Calculated properties

trigonal Li2BiGaO4 in P-3m1 by DFT-LDA (remark: doubtful) => direction-averaged hole mass mh (harmonic mean) 2.078 mₑ
GaBP2 in R3m by DFT (PBE) => direction-averaged hole mass mh (harmonic mean) 0.264 mₑ, Voigt–Reuss–Hill shear modulus 78.10 GPa, E_VRH 187.0 GPa, elastic modulus C11 199.2 GPa, elastic modulus C12 46.58 GPa
orthorhombic Ga4P2AsSb in Pmm2 by GLLB-SC (remark: doubtful) => direction-averaged hole mass mh (harmonic mean) 0.122 mₑ
tetragonal sodium lanthanum titanate in P4/mmm by r2SCAN meta-GGA (remark: doubtful) => direction-averaged hole mass mh (harmonic mean) 1.174 mₑ
monoclinic Ge4SSeTe2 in Pm, under +3.38% shear between [100] and [010] by DFT (PBE) (remark: doubtful: the gap is so narrow that the bands may be inverted) => direction-averaged hole mass mh (harmonic mean) 0.193 mₑ
orthorhombic yttrium oxytungstate in Aea2, using the Bi2WO6 cell parameters by DFT (PBEsol) (remark: doubtful) => direction-averaged hole mass mh (harmonic mean) 1.791 mₑ
SrCaAsI in Pmm2, -0.5% biaxial strain in the (001) plane by optB88-vdW => direction-averaged hole mass mh (harmonic mean) 0.869 mₑ
orthorhombic SnPbZrTiO6 in Imm2, (001) in-plane biaxial strain of +2.4%, no out-of-plane cell relaxation by r2SCAN meta-GGA => direction-averaged hole mass mh (harmonic mean) 0.709 mₑ, ΔE vs. the undeformed cell 13.90 meV/atom, average in-plane stress (tensile positive) 6.851 GPa
tetragonal Pb2ZrSnO6 in I4mm by DFT (PBE) => direction-averaged hole mass mh (harmonic mean) 0.678 mₑ
monoclinic ordered ZnSe0.5Te0.5 in P2 by DFT (PBE) => direction-averaged hole mass mh (harmonic mean) 0.126 mₑ
monoclinic Ga2AlBAs4 in Pm, ε_[100] = +0.75%, uniaxial by DFT (PBE) => direction-averaged hole mass mh (harmonic mean) 0.118 mₑ, ΔE vs. the undeformed cell 0.351 meV/atom, axial stress under uniaxial loading (tensile positive) 0.750 GPa
trigonal In5GaP6 in P31m by DFT (PBEsol) => direction-averaged hole mass mh (harmonic mean) 0.159 mₑ
SnSSe in Cc, +1.6% uniaxial strain along [010] by r2SCAN meta-GGA (remark: doubtful) => direction-averaged hole mass mh (harmonic mean) 0.633 mₑ
monoclinic Cd3In2GeO8 in Cm, ε_[100] = -3%, uniaxial by DFT (PBE) => direction-averaged hole mass mh (harmonic mean) 4.147 mₑ
corundum-type gallium oxide, ε_biax = +1% in the (0001) plane by DFT (PBE) => direction-averaged hole mass mh (harmonic mean) 1.516 mₑ, ΔE vs. the undeformed cell 2.466 meV/atom, average in-plane stress (tensile positive) 4.157 GPa
brannerite-type thorium titanate, ε_[001] = +3%, uniaxial by r2SCAN meta-GGA => direction-averaged hole mass mh (harmonic mean) 1.437 mₑ, ΔE vs. the undeformed cell 7.953 meV/atom, axial stress under uniaxial loading (tensile positive) 6.397 GPa
monoclinic MgNiO2 in C2/m by DFT (PBEsol) (remark: not the ground state; doubtful) => direction-averaged hole mass mh (harmonic mean) 2.076 mₑ
monoclinic HgP2 in P2_1/c, using the ZnP2 cell parameters by DFT (PBE) => direction-averaged hole mass mh (harmonic mean) 0.371 mₑ
Sr3VMnO8 in R3m by TPSS => direction-averaged hole mass mh (harmonic mean) 3.500 mₑ, largest local spin magnetic moment μ_spin 1.552 Bohr magnetons
HfSi7C8 in P3m1 by DFT (PBE) => direction-averaged hole mass mh (harmonic mean) 0.887 mₑ
trigonal lithium indium diselenide in P3m1 by r2SCAN meta-GGA => direction-averaged hole mass mh (harmonic mean) 0.651 mₑ
monoclinic TiVO4 in P2_1/m, (100) in-plane biaxial strain of -4.5%, no out-of-plane cell relaxation by PBE+U (remark: doubtful) => direction-averaged hole mass mh (harmonic mean) 3.374 mₑ
tetragonal PbAl2HfO6 in P4/mmm by DFT (PBEsol) (remark: doubtful) => direction-averaged hole mass mh (harmonic mean) 0.466 mₑ
h-boron nitride in P6_3/mmc, (0001) in-plane biaxial strain of +2%, no out-of-plane cell relaxation by DFT-LDA (remark: doubtful) => direction-averaged hole mass mh (harmonic mean) 0.921 mₑ
rhombohedral Al3Ga4As7 in R3m by DFT (PBE) => direction-averaged hole mass mh (harmonic mean) 0.128 mₑ
orthorhombic SrPbZrTiO6 in Pmm2 by DFT (PBE) => direction-averaged hole mass mh (harmonic mean) 0.585 mₑ
tetragonal titanium dioxide in P4_2/nmc, using the HfO2 cell parameters by DFT (PBEsol) => direction-averaged hole mass mh (harmonic mean) 1.352 mₑ [expt.: unstrained TiO2 (anatase, I41/amd): hole mass 0.8 m_e]
monoclinic ordered Ge0.5Si0.5O2 in P2_1/c by PBE+D3 => direction-averaged hole mass mh (harmonic mean) 1.322 mₑ
tungsten diselenide, two-dimensional structure, biaxial strain ε∥ = +0.5% by r2SCAN+rVV10 => direction-averaged hole mass mh (harmonic mean) 0.410 mₑ, ΔE vs. the undeformed cell 0.724 meV/atom, mean in-plane 2D stress (positive = tensile) 0.774 N/m
monoclinic HgMnTe2 in Cm by DFT (PBE) (remark: doubtful: the gap is so narrow that the bands may be inverted) => direction-averaged hole mass mh (harmonic mean) 0.486 mₑ
rhombohedral ScCuO2 by DFT (PBEsol) (remark: doubtful) => direction-averaged hole mass mh (harmonic mean) 0.901 mₑ
hexagonal silica in P6_222, +1% uniaxial deformation along [0001], cell otherwise fixed by r2SCAN meta-GGA (remark: doubtful) => direction-averaged hole mass mh (harmonic mean) 2.660 mₑ